C (Fd-3m), Ge on C's site next to Mg on C's site, charge +1, spin 1/2, about Cs symmetry, nucleus: C with 3 C at 1.51 to 1.53 Å and 1 Ge at 1.85 Å, 4.26 Å from the atom with the most spin | HSE | smallest-magnitude principal value of the ¹³C hyperfine tensor 10.3 MHz | ¹³C hyperfine tensor eigenvalue with the second-largest absolute value 10.5 MHz | A(¹³C) principal value (largest in magnitude) 43.4 MHz | part of the ¹³C hyperfine constant a_iso due to core-electron spin polarization -12.8 MHz